First-principles data

Within DFT-PBEsol, (Pb, F) co-doped rutile TiO$_2$ with 1 Pb replacing Ti and 2 F replacing O in 8 formula units (lowest-energy configuration found, zero stress, space group Imm2, ideal rutile axes a ≤ b) (remark: not checked against measurements; undoped rutile TiO2 comes out much too soft; includes local shifts around the defects) is found to have an average Ti polar off-centering along a of 0.017 Å, a polar displacement parallel to b averaged over titanium sites of 0.017 Å, a site-averaged Ti polar displacement δ$_c$ of 0.000 Å and an ionic polarisation using formal charges of 4.7 μC/cm².

The sulfur-fluorine pair (S$_{\mathrm{O}}$–F$_{\mathrm{i}}$) in monoclinic hafnium dioxide (charge +1, on the O site with 3 Hf at 2.04 to 2.14 Å, atom: F with 3 Hf at 2.16 to 2.44 Å, 5 O at 2.36 to 2.75 Å and 1 S at 2.58 Å, part of the defect) was studied in r²SCAN ΔSCF (remark: such values missed their lab check, which had only other elements), where its F 1s core-level shift with respect to F_O in the +1 charge state equals -1.34 eV, its F 1s BE shift due to initial-state effects, relative to the F-on-O defect at q = +1 equals -1.05 eV and its final-state component of the F 1s CLS (vs. F_O with q = +1) equals -0.29 eV.

Within DFT-PBEsol, (Ca, Hf)-codoped w-Al$_{0.67}$Sc$_{0.33}$N with Ca on 8.33% and Hf on 8.33% of cation sites (cell and ions relaxed to zero stress, single Al$_{24}$Sc$_{16}$Hf$_4$Ca$_4$N$_{48}$ SQS cell) is found to have a piezoelectrically stiffened longitudinal sound velocity along the c axis of 7.03 km s⁻¹.

Within ωB97M(2) with measured sublimation enthalpies, the reaction Mo(N(CH3)2)4(g) + 4 (CH3)2NNH2(g) → Mo(s) + 4 CH3NCH2(g) + 8 HCN(g) + 14 H2(g) (remark: the same calculation in ωB97M-V missed its lab check) is found to have a change in enthalpy on reaction, ΔH, at 298 K of 10.41 eV.

(2,4-dimethylpentadienyl)(ethylcyclopentadienyl)ruthenium adsorbed on amorphous SiO2 with 4.1 OH per nm² (associative (non-dissociative) adsorption at 0.69 nm⁻²) was studied in r²SCAN+rVV10 (remark: one small patch, and a learned potential made the glass; the surface is metastable, as it has a lower form), where its E$_{def}$(surface) equals 0.15 eV, its molecular deformation energy on adsorption equals 0.10 eV, its ΔE$_{int}$ of the deformed adsorbate and slab equals -1.49 eV and its nonlocal dispersion component of E$_{ads}$ equals -0.61 eV.

BCl3 adsorbed on fluorinated bixbyite In2O3(111), with 3.4 bridging F per nm² (coverage 0.56 per nm², intact) was studied in r²SCAN+rVV10, where its E$_{def}$(surface) equals 0.90 eV, its molecular deformation energy on adsorption equals 2.00 eV, its ΔE$_{int}$ of the deformed adsorbate and slab equals -5.17 eV, its nonlocal dispersion component of E$_{ads}$ equals -0.41 eV, its ΔZPVE upon adsorption equals 0.03 eV and its highest harmonic wavenumber of the adsorbate equals 1013 cm-1.

Within r²SCAN+rVV10, a neutral C atom on P's site in adsorbate-free GaP(001) in the 2×4 mixed-dimer structure (surface cell area 2.36 nm²) (remark: includes a rearrangement of the surface) is found to have a Bader charge of the C atom (in the top atomic layer) of -1.17 e.

Within DFT-r2SCAN, an O atom (bonded to 2 In and 2 Zn; 2.40 Å from the defect) at an O vacancy holding two H (charge 0; as two H on metals; the missing O was bonded to 1 In, 1 Ga and 1 Zn; nearest metals Zn at 1.9 Å, Ga at 1.9 Å, In at 2.3 Å, Zn at 3.4 Å and Zn at 3.5 Å) in amorphous In-Ga-Zn-O (In:Ga:Zn = 5:1:6) (remark: such values missed their lab check; a learned potential made the glass) is found to have a ¹⁷O quadrupole coupling C_Q (eQV_zz/h) of 3.95 MHz and a η$_Q$ of 0.19.